formula	symmetry	system	functional	remark	result
Ti2CGe MAX phase	P63/mmc	+0.75% uniaxial strain along [0001]	RPBE	doubtful	density of states N(E) averaged over approximately EF ± 0.2 eV 0.428 states/eV per atom
NiAs-type TiAs	P63/mmc	-	r2SCAN	-	density of states N(E) averaged over approximately EF ± 0.2 eV 0.766 states/eV per atom; intraband plasma frequency ωp (isotropic average) 3.573 eV; free-carrier plasma energy in the ab plane 3.144 eV; c-axis Drude plasma frequency 4.305 eV; bulk resistivity × MFP, directional mean 13.09 10⁻¹⁶ Ω m²; basal-plane ρλ 16.64 10⁻¹⁶ Ω m²